DFT results

1. a bilayer of WSiGeN4 (N-Si-N-W-N-Ge-N from the bottom) on WSiGeN4 (N-Ge-N-W-N-Si-N from the bottom) with its upper layer shifted 5/12 of the cell's long diagonal from AbBcBbA AcCbCcA stacking, sites lettered from the bottom, anions in capitals, AbBcBbA BaAcAaB is at 1/3: r²SCAN+rVV10 (remark: not checked against measurements) stacking energy relative to AbBcBbA BaAcAaB 17.52 meV per unit cell, van der Waals gap (distance between facing atomic planes) 2.944 angstrom
2. bilayer of MoSiGeN4 (N-Ge-N-Mo-N-Si-N from the bottom) on WSi2N4 in AbBcBbA AcCbCcA stacking, sites labeled bottom to top, uppercase for anions and lowercase for cations, strained to the same lattice parameter: DFT-LDA (remark: not checked against measurements) stacking energy relative to AbBcBbA BaAcAaB 63.12 meV per unit cell, van der Waals gap (distance between facing atomic planes) 3.553 angstrom, dipole potential step (upper vacuum relative to lower vacuum) 550.1 mV